With vdW-DF-C09, we obtain for Ru$_{2}$IrCo$_{4}$ (11$\bar{2}$0) (space group R3m, #160) (6.5 Å thick film) a work function of 4.41 eV.
Calculations on Sc substituting for Y in YPdZn (space group P31m) (1 in 9) with r2SCAN yield a lattice constant a of 7.249 Å, a lattice constant c of 3.811 Å, a mean distance from the doped site to its 11 nearest neighbours of 3.005 Å and a change in volume per atom of -1.312 %.
With PBEsol, we obtain for NaAgF2 (space group C2/m) (remark: without LO-TO splitting) a highest zone-center phonon of 469 cm⁻¹.
Calculations on PdNi$_{3}$GeSi (11$\bar{2}$0) (space group P3m1, #156) (4.0 Å thick film) with r2SCAN yield a work function of 4.88 eV.